DFT results

perovskite cell of 8 CaTiO3 units with co-substitution of 1 Ca by Ba and 1 Ti by Zr, SG P1, 1 SQS cell, unstressed, pc axes a ≤ b ≤ c
functional: DFT (PBEsol)
remark: not checked against measurements; the perovskite cell's tilts and polarity may come from its cation order
maximum deviation from 90° of the angles between lattice vectors: 0.2 deg